Calculated properties

- As2SeS2 [Cm]: HSE06+D3(BJ) (remark: doubtful: it includes the strain energy of another functional's geometry) mixing energy relative to As2Se3 and As2S3 in the C2/m structure 9.792 meV per atom